Calculated properties

hexagonal Al5Ag (P6_3/mmc) was studied in r²SCAN, from the optical spectrum, where its plasma energy of the free electrons equals 8.03 eV.